Computed values

With LAK on r²SCAN geometries, we obtain for a Ga atom (bonded to 6 O at 1.92 to 2.09 Å) in amorphous InGaZnO4 (defect-free, quenched sample 4) (remark: such values missed their lab check; a learned potential made the glass) a gallium-71 quadrupolar coupling C_Q of 13.8 MHz.